Calculations on a (010) slab of RhCu$_{5}$ (~7 Å thick, outermost Cu replaced by Ag) with HSE12s yield a calculated E$_{g}$ of 0.00 eV.

With DFT-HSE06, we obtain for the (100) surface of ZrPd2Au [I4/mmm] (4.0 Å film) a calculated E$_{g}$ of 0.00 eV.

With DFT-HSE06, we obtain for a (10$\bar{1}$0) slab of Rh$_{2}$In$_{2}$Sn (around 8 Å in thickness, indices relative to the ordered structure's axes) a calculated E$_{g}$ of 0.00 eV.

Calculations on triclinic CsRb$_{3}$Li$_{4}$Si$_{2}$O$_{8}$ [P1, #1] with DFT-HSE06 yield a calculated E$_{g}$ of 5.80 eV.

With r2SCAN+SOC, we obtain for monoclinic SrCaAg [C2/m, #12] a calculated E$_{g}$ of 0.00 eV.

With DFT-r2SCAN, we obtain for the (311) surface of L12 TaCo3 [Pm-3m] (6.5 Å film) a calculated E$_{g}$ of 0.00 eV.

As measured, In2Te3 (α, F-43m) has a band gap of 1.2 eV (0 K). Calculations on Bi2Te3-type In$_{2}$Te$_{3}$ with rev-vdW-DF2 yield a calculated E$_{g}$ of 0.00 eV.

Calculations on the (10$\bar{1}$0) surface of hexagonal Hf$_{3}$PdNi$_{2}$Al$_{3}$ [P$\bar{6}$2m, #189] (18.0 Å thick) with HSE12 yield a calculated E$_{g}$ of 0.00 eV.

With DFT-HSE06, we obtain for the (110) surface of cubic Mg$_{2}$NbIr [F$\bar{4}$3m, #216] (18.0 Å thick) a calculated E$_{g}$ of 0.00 eV.

Calculations on tetragonal Hf$_{3}$RuPd$_{2}$ [P4/mmm, #123] with DFT-r2SCAN yield a calculated E$_{g}$ of 0.00 eV.

Calculations on rhombohedral CsRb$_{2}$Ag$_{3}$AsP [R3m, #160] with DFT-HSE06 yield a calculated E$_{g}$ of 2.02 eV.

With BEEF-vdW, we obtain for Co5CuGa4 [P4/mmm] a calculated E$_{g}$ of 0.00 eV.

With DFT (LDA), we obtain for the (11$\bar{2}$0) surface of hexagonal Ru$_{2}$CoCu [P$\bar{6}$m2, #187] (7.8 Å thick) a calculated E$_{g}$ of 0.00 eV.

Calculations on monoclinic In$_{2}$PSb [Cm, #8] with r2SCAN+SOC (remark: doubtful: the gap is so narrow that the bands may be crossed or inverted) yield a calculated E$_{g}$ of 0.12 eV.

Calculations on a sheet of AsSe2 [C2/m] (2 layers) with HSE06+D3 yield a calculated E$_{g}$ of 1.35 eV.

Calculations on the (110) surface of monoclinic VPt$_{4}$Pd$_{2}$ [C2/m, #12] (7.0 Å thick) with DFT-PBEsol yield a calculated E$_{g}$ of 0.00 eV.